hexagonal HfFe3B2 [P6/mmm, No. 191], spin-unpolarized by DFT-PBE → shear elastic modulus 99 GPa, elastic modulus (E) 264 GPa
trigonal VCl2 [P-31c, No. 163] by r²SCAN+U+rVV10 → atomic volume 21 Å^3/atom
K2PdC2 [P-3m1] by DFT-r2SCAN → magnetic moment 0.0 μB per atom
rhombohedral Cs2Si2S5 [R3, No. 146] by r²SCAN+rVV10 → formation energy -1.2 eV per atom
tetragonal CoTiAs2O6 [I-42d, No. 122] by DFT-HSE06 → magnetic moment 0.0 μB per atom
double perovskite Ba2LuTaO6 by G0W0@r²SCAN, before the exciton → computed QP gap Eg (G₀W₀, no e–h interaction) 5.56 eV
orthorhombic Th2Ir3Si5 [Ibam, No. 72] by DFT-r2SCAN → atomic volume 17 Å^3/atom
RbAs3F10 [Cm] by DFT-r2SCAN → mass per unit volume 3.14 g cm⁻³, E_hull (compound itself excluded from the hull) 40 meV atom⁻¹, atomization energy per atom 3.67 eV per atom
ZrNiBC [P4/nmm] by DFT-r2SCAN → computed energy band gap 0.0 eV
tetragonal Cs5CoCl5F3 [P4mm, No. 99] by DFT-r2SCAN → magnetic moment 0.0 μB per atom
Li4BeTeBr4 [P3m1] by DFT-HSE06 → computed Eg^dir 3.86 eV
ScMnFeGe [F-43m] by DFT-r2SCAN → atomic volume 15 Å^3/atom
rhombohedral K3W2Cl9 [R3, No. 146] by r²SCAN+U → mass per unit volume 3.45 g cm⁻³
tetragonal Pr4MnFe3Si4 [P-4m2, No. 115] by DFT-r2SCAN (remark: 4f moments left out) → magnetic moment 0.0 μB per atom
orthorhombic Na3BeAlSi2O8 [P21212, No. 18] by DFT-r2SCAN → magnetic moment 0.0 μB per atom
monoclinic NbSb2 [C2/m, No. 12] by DFT-PBE → computed energy band gap 0.0 eV